DFT results

crystal; system; theory; remark; zero-point energy correction to the forward activation energy, with hydrogen [eV]; ZPE(TS) − ZPE(initial state), D isotope [eV]; ΔZPE of the reverse barrier with hydrogen [eV]; ZPE correction to the reverse activation energy (D) [eV]; zero-point energy of the products minus that of the reactants, with hydrogen [eV]; reaction-energy shift from zero-point motion for ²H [eV]
V_O defect in the interface region of a-HfO2 on a-InGaZnO4; 1.0 Å into the amorphous InGaZnO4 from interface 1, total charge 0, reaction: the O vacancy + H2 → 2 H on its cations; DFT-r2SCAN; "one path at one site in one model; an end point may not be fully relaxed; only H's modes are counted; not checked against measurements"; -0.129; -0.091; -0.082; -0.058; -0.048; -0.034
V_O defect in the interface region of a-Al2O3 on a-InGa3Zn2O8; 0.3 Å into the amorphous InGa3Zn2O8 from interface 1, total charge +2, reaction: H in the O vacancy + H on a nearby anion → the vacancy + H2; DFT-r2SCAN; "one path at one site in one model; only H's modes are counted; not checked against measurements"; -0.166; -0.117; -0.017; -0.012; -0.149; -0.105
a Si dangling bond (backed by three O) near the interface of SiO2 on Si(001) (model 2); 2.6 Å into the amorphous SiO2 from interface 1, total charge 0, reaction: Si• + NH3 → Si-NH2 + H; DFT-r2SCAN; "one path at one site in one model; the released atom ends up bonded, not free; an end point may not be fully relaxed; a higher saddle may be missing; more than one step, with one saddle converged; the path dips below its end; only H's modes are counted, with one too many at the saddle; not checked against measurements"; 0.008; 0.006; 0.253; 0.179; -0.245; -0.173
regular arsenic-arsenic bond near the interface of Al2O3 with the arsenic-terminated (001) face of In0.5Ga0.5As; 1.2 Å into the In0.5Ga0.5As from interface 1, the upper As-terminated (001) face of In0.5Ga0.5As against Al2O3, total charge 0, reaction: among the atoms of As-As + HF, a step that breaks As-As, Al-O and F-H and forms As-As, As-H, Al-F and Al-F; DFT-r2SCAN; "one path at one site in one model; a more direct path may be much lower; an end point may not be fully relaxed; the path dips below its start; only H's modes are counted, with one too many at the saddle; not checked against measurements"; -0.026; -0.019; 0.030; 0.021; -0.057; -0.040